First-principles data

Zr3Rh2PdAl3 [P-62m]
functional: SevenNet-l3i5 (machine-learned potential)
compression modulus: 137 GPa

Be2Zn3S4Se [I-4m2]
functional: PET-MAD-S 1.6 (machine-learned potential)
compression modulus: 80 GPa

Na4Ni5Pd [Cm]
functional: DFT-PBEsol
compression modulus: 58 GPa

HfCuSn [F-43m]
functional: DFT (LDA)
compression modulus: 138 GPa

LaNiGe [P4/nmm]
functional: PET-OMat-S (machine-learned potential)
compression modulus: 67 GPa

Cs3TaS2Se2 [Fmm2]
functional: DFT-PBEsol
compression modulus: 16 GPa

NbTa2VC2 [Pm]
functional: DFT-PBEsol
compression modulus: 246 GPa

AgSbSn [I4mm]
functional: DFT-PBEsol
compression modulus: 64 GPa

SrRhZnAl2 [I4mm]
functional: PET-OMat-S (machine-learned potential)
compression modulus: 62 GPa

HfZrN2O [I4mm]
functional: PET-OMAD-S (machine-learned potential)
compression modulus: 159 GPa

SrMgS2O8 [R-3]
functional: HISS
compression modulus: 59 GPa

Mg3Y2La [P4/mmm]
functional: MACE-MPA-0 (machine-learned potential)
compression modulus: 39 GPa

MnInSn [Pmmm]
functional: DFT-PBEsol
compression modulus: 70 GPa

TiPd7 [Fm-3m]
functional: EAM (force field)
compression modulus: 165 GPa

In2Al2PSb3 [P3m1]
functional: PET-OMAD-S (machine-learned potential)
compression modulus: 50 GPa

InAl3NSb3 [R3m]
functional: PET-OMat-S (machine-learned potential)
remark: doubtful: the cell is unstable against strain in DFT
compression modulus: 55 GPa